Calculated properties

Crystal	Space group	Method	Crystallographic density Dx [g/cm³]	⟨dNN⟩ [angstrom]	a [angstrom]	c lattice constant [angstrom]	Average distance d_avg from Zr to the 2 nearest atoms [angstrom]	Average distance d_avg from Ta to the 2 nearest atoms [angstrom]
Zr3Ta3NiGe2	P-62m	r2SCAN	10.51	2.684	7.324	3.470	2.543	2.809